DFT results

Within r2SCAN meta-GGA, BaAg3Ga2 (space group Cmcm, orthorhombic) is found to have a Ba 5p orbital occupancy per atom of 6.0, a band center ε_5p − E_F of occupied Ba states of -14.20 eV, an Ag 4d orbital occupancy per atom of 9.8, a band center ε_4d − E_F of occupied Ag states of -5.24 eV, a Ga 4s orbital occupancy per atom of 1.3 and a band center ε_4s − E_F of occupied Ga states of -6.64 eV.
Within r²SCAN+rVV10, HgSn3SbAs (space group P21/m) is found to have a PDOS(E_F) of arsenic 4p orbitals per eV per atom of As of 0.17.
Within HSE06 hybrid DFT, Cs2RbMn2Cl7 (space group I4/mmm, tetragonal) is found to have a max. abs. magnetic moment per Mn atom (within atomic spheres) of 4.46 μ_B.
Within r2SCAN meta-GGA, Ni5Ga3 (space group Cmmm) is found to have an enthalpy of formation of -0.36 eV per atom.